Simulation summary

We ran r2SCAN+rVV10//rev-vdW-DF2 on Si(CH$_3$)$_2$(OC(CH$_3$)(CHC(CH$_3$)(O)))* → acac* + Si(CH$_3$)$_2$* on Mo(110) (acac: acetylacetonate) (remark: the same calculation in rev-vdW-DF2 missed its lab check) and found that its activation energy from the adsorbed reactant is 0.15 eV.
When *MoF$_5$ → *MoF$_4$ + *F on t-MoSi$_2$(112) (tetragonal phase, Si-terminated) is calculated with RPBE//rev-vdW-DF2 (remark: further bonds break past the saddle), the activation energy from the adsorbed reactant is 0.19 eV and the TS energy vs. gas-phase reactant is -1.54 eV.
When the reaction cyclo[CH(O)CH2CH2CHCHCH2CH2CH]* → cod* + O* on Rh(111) (cod: 1,5-cyclooctadiene) is calculated with optB88-vdW//rev-vdW-DF2 (remark: the same calculation in rev-vdW-DF2 missed its lab check), the activation energy from the adsorbed reactant is 0.77 eV.
We ran RPBE//rev-vdW-DF2 on the bond scission of adsorbed CHCHC that gives CCHC* and H* on ruthenium (0001) and found that its activation energy from the adsorbed reactant is 0.70 eV.